Computed values

DFT-LDA predicts that AsAuSr [P-6m2, hexagonal] (-2.4% biaxial strain in the (0001) plane) has an electronic DOS in a window of about ±0.2 eV centered on the Fermi energy of 0.301 states/eV per atom, an average electron speed at the Fermi level of 4.266 10⁵ m/s, a strain energy of 19.90 meV per atom and a direction-averaged in-plane stress σip (positive for tension) of -5.771 GPa.